Calculated properties

Compound & Case & Functional & Remark & Ea from the start of the path [eV] & ETS relative to separated reactants [eV] \\
\hline
hydroxylated α-cristobalite SiO2(101) with 4.9 single silanols per nm² & reaction O-GaEt2* + O3 → O-GaEt(OOOEt)* (oxidant's insertion; following O-H* + GaEt3 → O-GaEt2* + C2H6; the grafted Ga is bonded to one O and one OH of the surface), lateral cell area of 1.63 nm² & r2SCAN+rVV10 & not checked against measurements; a barrierless path may exist; a higher saddle may lie on the way; one determinant describes ozone poorly; the saddle covers only a later part of the step & 0.03 & -1.15 \\